r²SCAN+rVV10 gives CsMnP in P4/nmm a C11 of 74.1 GPa, a C12 of 2.9 GPa, a C13 of 15.4 GPa, a C33 of 26.4 GPa, a C44 of 19.3 GPa and a C66 of 33.9 GPa. r2SCAN meta-GGA gives SrYPt2 in P4/mmm a C11 of 130 GPa, a C12 of 54.7 GPa, a C13 of 49.6 GPa, a C33 of 139 GPa, a C44 of 27.5 GPa and a C66 of 34.7 GPa. r2SCAN meta-GGA predicts that YZnAlGe2 in P3m1 has a C11 of 161 GPa, a C12 of 45.4 GPa, a C13 of 39.3 GPa, a C33 of 146 GPa, a C44 of 36.8 GPa and a C14 of 8.5 GPa. r2SCAN meta-GGA predicts that Sr8InGa2 in C2/m has a C46 of -0.9 GPa. r²SCAN+rVV10 predicts that Bi3ScS6 in P21/m has a C46 of 6.3 GPa. r2SCAN meta-GGA predicts that LaCoRu2B2 in Cmmm has a C11 of 372 GPa, a C12 of 141 GPa, a C13 of 110 GPa, a C22 of 349 GPa, a C23 of 141 GPa and a C33 of 340 GPa. r2SCAN meta-GGA gives TaAgAu2 in P4/mmm a C11 of 218 GPa, a C12 of 114 GPa, a C13 of 138 GPa, a C33 of 190 GPa, a C44 of 67.0 GPa and a C66 of 32.1 GPa. r²SCAN+rVV10 gives Zn4(C2O4)(PO4)2·2H2O in P21/c a C46 of 10.6 GPa.